According to GGA-PBE, the hcp Cu (0001) surface (t_film = 6.4 Å) has an avg. NN distance r_NN of 2.559 Å, a vertical distance between the film's topmost and bottommost nuclei of 4.174 Å and a separation of the closest pair of atoms of 2.559 Å.
According to GGA-PBE, the ZnCdO2 (010) surface (Pmc2_1) (t_film = 6.1 Å) has an avg. NN distance r_NN of 1.996 Å, a vertical distance between the film's topmost and bottommost nuclei of 4.070 Å and a separation of the closest pair of atoms of 1.943 Å.
At the GGA-PBE level, the trigonal Te (0001) surface (t_film = 15.9 Å) shows an avg. NN distance r_NN of 2.848 Å, a vertical distance between the film's topmost and bottommost nuclei of 12.94 Å and a separation of the closest pair of atoms of 2.753 Å.
At the GGA-PBE level, the AlSrGe (11-20) surface (P-6m2) (t_film = 4.3 Å) shows an avg. NN distance r_NN of 2.748 Å, a vertical distance between the film's topmost and bottommost nuclei of 2.446 Å and a separation of the closest pair of atoms of 2.459 Å.
At the GGA-PBE level, the YLuO3 (11-20) surface (P3m1) (t_film = 7.2 Å) shows an avg. NN distance r_NN of 2.139 Å, a vertical distance between the film's topmost and bottommost nuclei of 5.758 Å and a separation of the closest pair of atoms of 2.067 Å.
At the GGA-PBE level, the Sb2SeTe2 (010) surface (Pm) (t_film = 10.5 Å) shows an avg. NN distance r_NN of 2.800 Å, a vertical distance between the film's topmost and bottommost nuclei of 8.709 Å and a separation of the closest pair of atoms of 2.591 Å.
According to rev-vdW-DF2, a nanosheet of Fe2SSe (P4mm) (number of layers: 3) (remark: doubtful) has an avg. NN distance r_NN of 2.194 Å, a vertical distance between the top and bottom atoms of 13.11 Å and a mean spacing of neighbouring layers of 5.248 Å.
According to GGA-PBE, the IrMn3 (10-10) surface (P6_3/mmc) (t_film = 4.5 Å) (remark: doubtful) has an avg. NN distance r_NN of 2.386 Å, a vertical distance between the film's topmost and bottommost nuclei of 2.826 Å and a separation of the closest pair of atoms of 2.335 Å.
According to GGA-PBE, the SnMg2SiN4 (100) surface (I-4) (t_film = 11.8 Å) has an avg. NN distance r_NN of 1.878 Å, a vertical distance between the film's topmost and bottommost nuclei of 11.11 Å and a separation of the closest pair of atoms of 1.726 Å.
At the GGA-PBEsol level, the wurtzite LiBr (10-10) surface (P6_3mc) (t_film = 10.7 Å) shows an avg. NN distance r_NN of 2.469 Å, a vertical distance between the film's topmost and bottommost nuclei of 8.628 Å and a separation of the closest pair of atoms of 2.407 Å.
According to rev-vdW-DF2, a nanosheet of AlCuPBr (R3m) (number of layers: 4) has an avg. NN distance r_NN of 2.368 Å, a vertical distance between the top and bottom atoms of 24.27 Å and a mean spacing of neighbouring layers of 6.803 Å.
According to r²SCAN, the Nb2CrCN2 (010) surface (Imm2) (t_film = 6.5 Å) has an avg. NN distance r_NN of 2.095 Å, a vertical distance between the film's topmost and bottommost nuclei of 4.634 Å and a separation of the closest pair of atoms of 2.026 Å.
At the r²SCAN level, the β-MoSi2 (0001) surface (t_film = 8.8 Å) shows an avg. NN distance r_NN of 2.493 Å, a vertical distance between the film's topmost and bottommost nuclei of 6.640 Å and a separation of the closest pair of atoms of 2.442 Å.
At the GGA-PBEsol level, the SnMgN2 (11-20) surface (R3m) (t_film = 6.8 Å) shows an avg. NN distance r_NN of 2.004 Å, a vertical distance between the film's topmost and bottommost nuclei of 5.311 Å and a separation of the closest pair of atoms of 1.935 Å.
At the GGA-PBEsol level, the GaIn4As5 (11-20) surface (R3m) (t_film = 6.4 Å) shows an avg. NN distance r_NN of 2.575 Å, a vertical distance between the film's topmost and bottommost nuclei of 4.848 Å and a separation of the closest pair of atoms of 2.425 Å.
According to GGA-PBE, the ilmenite SnZnO3 (0001) surface (t_film = 9.5 Å) has an avg. NN distance r_NN of 2.002 Å, a vertical distance between the film's topmost and bottommost nuclei of 7.445 Å and a separation of the closest pair of atoms of 1.914 Å.
At the rVV10 level, a nanosheet of Ge2SSe (Pmc2_1) (number of layers: 2) shows an avg. NN distance r_NN of 2.509 Å, a vertical distance between the top and bottom atoms of 8.139 Å and a mean spacing of neighbouring layers of 5.511 Å.
At the PBE+D3(BJ) level, a nanosheet of Hg2AsI (R3m) (number of layers: 3) shows an avg. NN distance r_NN of 2.692 Å, a vertical distance between the top and bottom atoms of 19.46 Å and a mean spacing of neighbouring layers of 7.646 Å.
At the PBE+D3(BJ) level, a nanosheet of TaBiSe4 (Cm) (number of layers: 2) shows an avg. NN distance r_NN of 2.630 Å, a vertical distance between the top and bottom atoms of 9.764 Å and a mean spacing of neighbouring layers of 6.244 Å.
According to GGA-PBE, the (101) surface of Sc2Co (I4/mcm) (4.2 Å film) has an avg. NN distance r_NN of 2.426 Å, a vertical distance between the film's topmost and bottommost nuclei of 2.663 Å and a separation of the closest pair of atoms of 2.372 Å.
At the GGA-PBE level, the L21 InCu2Lu (110) surface (t_film = 7.0 Å) shows an avg. NN distance r_NN of 2.796 Å, a vertical distance between the film's topmost and bottommost nuclei of 4.736 Å and a separation of the closest pair of atoms of 2.788 Å.
According to GGA-PBE, the WTaO4 (010) surface (Cmmm) (t_film = 3.6 Å) has an avg. NN distance r_NN of 1.983 Å, a vertical distance between the film's topmost and bottommost nuclei of 2.658 Å and a separation of the closest pair of atoms of 1.926 Å.
At the GGA-PBE level, the CoFeB (010) surface (Ima2) (t_film = 5.0 Å) shows an avg. NN distance r_NN of 1.992 Å, a vertical distance between the film's topmost and bottommost nuclei of 4.093 Å and a separation of the closest pair of atoms of 1.851 Å.
According to r²SCAN, the Al2GaAs2P (11-20) surface (P3m1) (t_film = 4.0 Å) has an avg. NN distance r_NN of 2.340 Å, a vertical distance between the film's topmost and bottommost nuclei of 2.513 Å and a separation of the closest pair of atoms of 2.283 Å.
At the GGA-PBE level, a nanosheet of Sb2As2P3I3 shows an avg. NN distance r_NN of 2.634 Å, a vertical distance between the top and bottom atoms of 6.245 Å, a lattice parameter a of 4.000 Å, a unit-cell parameter b of 9.306 Å, an average distance between As and its 3 nearest neighbours of 2.516 Å and an average distance between Sb and its 3 nearest neighbours of 2.727 Å.
According to GGA-PBE, a (001) film of FeCoNi (about 12 Å thick (on the ordered crystal's own axes), with Ru for the outermost Fe) has an avg. NN distance r_NN of 2.450 Å, a vertical distance between the top and bottom atoms of 10.33 Å and a shortest interatomic distance between a substituted site and the remainder of the film of 2.455 Å.
At the GGA-PBEsol level, the (001) surface of CoWP (Pnma) (6.7 Å film) shows an avg. NN distance r_NN of 2.235 Å, a vertical distance between the film's topmost and bottommost nuclei of 5.444 Å and a separation of the closest pair of atoms of 2.139 Å.
According to GGA-PBE, the BiLiMg (110) surface (F-43m) (t_film = 4.6 Å) (remark: doubtful: the cells may differ in a second way, such as a distortion that only some of them made, so their differences needn't come from the stated change) has an avg. NN distance r_NN of 2.859 Å, a vertical distance between the film's topmost and bottommost nuclei of 3.080 Å and a separation of the closest pair of atoms of 2.855 Å.
At the GGA-PBEsol level, the Ag3Au (0001) surface (P6_3/mmc) (t_film = 11.8 Å) shows an avg. NN distance r_NN of 2.860 Å, a vertical distance between the film's topmost and bottommost nuclei of 9.391 Å and a separation of the closest pair of atoms of 2.857 Å.
At the GGA-PBEsol level, the L12 Pt3Ti (111) surface (Pm-3m) (t_film = 9.0 Å) shows an avg. NN distance r_NN of 2.625 Å, a vertical distance between the film's topmost and bottommost nuclei of 6.753 Å and a separation of the closest pair of atoms of 2.586 Å.
According to GGA-PBEsol, the Al3CuGd (100) surface (I4mm) (t_film = 4.1 Å) has an avg. NN distance r_NN of 2.556 Å, a vertical distance between the film's topmost and bottommost nuclei of 2.567 Å and a separation of the closest pair of atoms of 2.409 Å.
According to GGA-PBEsol, the (010) surface of W2GeSi3 (Cmmm) (7.9 Å film) has an avg. NN distance r_NN of 2.544 Å, a vertical distance between the film's topmost and bottommost nuclei of 7.115 Å and a separation of the closest pair of atoms of 2.459 Å.